Calculated properties

formula; symmetry; theory; enthalpy of formation [eV atom⁻¹]
FeCoSi; P-3m1, no. 164; r2SCAN; -0.35
CaTb2Se4; P2/m, no. 10; r²SCAN+rVV10; -2.22
praseodymium orthogallate; Pnma, no. 62; HSE06; -2.74
Sc3PdAl3Si2; P-62m, no. 189; r²SCAN+rVV10; -0.84